DFT results

crystal; space group; system; theory; result
tetragonal CuWTi; P4/nmm; -; DFT (r2SCAN); "near-Fermi-level density of states (DOS, window half-width ≈ 0.2 eV) 0.492 states/eV per atom; intraband plasma frequency ω_p (isotropic average) 4.394 eV; ħω_p,ab 4.827 eV; Drude ħω_p (c-axis component) 3.366 eV; ⟨ρλ⟩ (orientational average) 11.95 10⁻¹⁶ Ω m²; ab-plane ρ × λ 10.12 10⁻¹⁶ Ω m²"
monoclinic ordered Mo0.375W0.625; C2; in the unit cell of Nb3W5; WC; near-Fermi-level density of states (DOS, window half-width ≈ 0.2 eV) 0.542 states/eV per atom
HfAl7; Fm-3m; -; DFT-PBEsol; "near-Fermi-level density of states (DOS, window half-width ≈ 0.2 eV) 0.539 states/eV per atom; G_H 42.57 GPa; modulus of elasticity (Hill average) 110.9 GPa; elastic stiffness coefficient c11 137.7 GPa; elastic stiffness coefficient c12 71.97 GPa; elastic stiffness coefficient c44 50.60 GPa"
Fe2CuAl3; P4/mmm; +1.5% uniaxial strain along [110]; DFT (LDA); "near-Fermi-level density of states (DOS, window half-width ≈ 0.2 eV) 0.816 states/eV per atom; spin polarization near the Fermi level -20.89 %; maximum local spin moment 0.152 μB"
rhombohedral perovskite CuLaO3; -; -; DFT-PBEsol; near-Fermi-level density of states (DOS, window half-width ≈ 0.2 eV) 0.272 states/eV per atom
hexagonal NiRu2Mo; P-6m2; -; WC; "near-Fermi-level density of states (DOS, window half-width ≈ 0.2 eV) 1.332 states/eV per atom; mean Fermi velocity ⟨v_F⟩ 3.059 10⁵ m/s"
orthorhombic ZnCuHf; Immm; -; DFT (r2SCAN); "near-Fermi-level density of states (DOS, window half-width ≈ 0.2 eV) 0.693 states/eV per atom; intraband plasma frequency ω_p (isotropic average) 5.383 eV; ⟨ρλ⟩ (orientational average) 8.844 10⁻¹⁶ Ω m²"
tetragonal TaTiZn; P4/nmm; -; TPSS; near-Fermi-level density of states (DOS, window half-width ≈ 0.2 eV) 0.754 states/eV per atom
orthorhombic AuV; Cmmm; -; DFT (r2SCAN); "near-Fermi-level density of states (DOS, window half-width ≈ 0.2 eV) 1.054 states/eV per atom; mean Fermi velocity ⟨v_F⟩ 2.673 10⁵ m/s; intraband plasma frequency ω_p (isotropic average) 4.390 eV; ⟨ρλ⟩ (orientational average) 9.053 10⁻¹⁶ Ω m²"
tetragonal CuRhNb; I4mm; -; DFT (r2SCAN); "near-Fermi-level density of states (DOS, window half-width ≈ 0.2 eV) 0.820 states/eV per atom; mean Fermi velocity ⟨v_F⟩ 2.483 10⁵ m/s; intraband plasma frequency ω_p (isotropic average) 3.621 eV; ħω_p,ab 3.770 eV; Drude ħω_p (c-axis component) 3.303 eV; ⟨ρλ⟩ (orientational average) 12.79 10⁻¹⁶ Ω m²"
tetragonal SnRhSr; P4/nmm; -; hybrid DFT (HSE06); "near-Fermi-level density of states (DOS, window half-width ≈ 0.2 eV) 0.498 states/eV per atom; G_H 31.91 GPa; modulus of elasticity (Hill average) 79.66 GPa; elastic stiffness coefficient c11 116.0 GPa; elastic stiffness coefficient c12 44.58 GPa; elastic stiffness coefficient c13 30.31 GPa"
monoclinic VTaSi4; Cm; -; rMS-RPBEl; near-Fermi-level density of states (DOS, window half-width ≈ 0.2 eV) 0.559 states/eV per atom